Calculated properties

Formula, Space group, System, Functional, Remark, Result
amorphous SiO₂ with an areal fluorine density of 4.1 atoms/nm², -, "etch step (*O)SiF3 + FNO(g) → *ONO + SiF4(g) (FNO breaking the last Si-O back bond; once the site has reacted with 1 HF), reaction site: Si, initial bonds to F: 1.56, 1.57 and 1.57 Å, to O: 1.61 Å, bond broken: 1.61 Å, cell area: 1.45 nm²", transition-state theory on HSE06-D3(BJ)//r²SCAN+rVV10 with a ωB97M-V cluster correction, "r2SCAN+rVV10 missed its lab check on barriers; a lower path may exist; one patch of a glass that a learned potential made; one site of one small amorphous model; the surface is metastable, as it has a lower form", log base 10 of the number of barrier crossings per second per open site from the gas at 25 °C and 1 Torr -6.0; log base 10 of the number of barrier crossings per second per open site from the gas at 250 °C and 1 Torr -3.2; log base 10 of the number of barrier crossings per second per open site from the gas at 600 °C and 1 Torr -1.5; log₁₀[k(25 °C)/s⁻¹] for reaction from the adsorbed complex 1.9; log₁₀[k(250 °C)/s⁻¹] for reaction from the adsorbed complex 5.4
freestanding (101)-oriented tetragonal ZrO₂ (P42/nmc) thin film with a thickness of 5 cation layers, -, "Miller indices referred to a 3.6 × 3.6 × 5.2 Å cell, clean surface", r²SCAN+rVV10, not checked against measurements, mean effective coordination number CN_eff for cation plane 1 from the top surface and its counterpart from the bottom surface 6.0; mean effective coordination number CN_eff for cation plane 2 from the top surface and its counterpart from the bottom surface 6.9; mean effective coordination number CN_eff for cation plane 3 from the top surface and its counterpart from the bottom surface 6.9
interstitial hydrogen in amorphous indium gallium zinc oxide (In:Ga:Zn = 2:1:1), -, -, hybrid DFT (HSE06), "a learned potential made the glass; the activation energy is too high, to judge by measurements", "sample-to-sample standard deviation of the long-range migration barrier out of the deepest site, charge state +1 0.20 eV"
the reaction MoO2(acac)2* → MoO2(acac)* + acac* on Mo(111), -, acac: acetylacetonate, r²SCAN+rVV10//rev-vdW-DF2, this method puts whole depositions too far uphill, reaction energy with each species adsorbed separately -1.45 eV
Cu substituting for Si at the Σ7 (321)[-111] symmetric tilt grain boundary in diamond-cubic Si, -, "q = 0, boundary area per solute 1.66 nm²", DD-PBE0, not checked against measurements, "lowest segregation energy, referenced to a substitutional site in bulk Si (negative values favour segregation) -1.29 eV"
random wurtzite Al0.833Y0.167N alloy, -, -, DFT (r2SCAN), -, unit-cell edge length a 3.227 Å; lattice constant c 5.089 Å; average Al-N bond length 1.914 Å; average N-Y bond length 2.205 Å
bulk Ir, Fm-3m, etch reaction Ir(s) + 2 HCl(g) + 2 PMe3(g) → IrCl2(PMe3)2(g) + H2(g), RPBE//r²SCAN+rVV10, only r2SCAN+rVV10 has a lab check's verdict, "overall reaction energy, normalised to the number of atoms removed -0.72 eV"
decomposition of surface-bound COOH to surface-bound COH and oxygen adatom on Rh(211), -, -, harmonic transition-state theory on r²SCAN+rVV10//rev-vdW-DF2, the same calculation in rev-vdW-DF2 missed its lab check on barriers; the slab's lower magnetic state isn't used, "200 °C forward rate constant, log10(k/s⁻¹) -0.9; 300 °C forward rate constant, log10(k/s⁻¹) 1.5; 400 °C forward rate constant, log10(k/s⁻¹) 3.1; log10 of the reverse rate constant in s⁻¹ at 300 °C, per site at unit coverages 0.8"